First-principles data

crystal  symmetry  method  net spin moment [μ_B/atom]
cubic MnNi6Cu  Fm-3m  DFT (r2SCAN)  0.91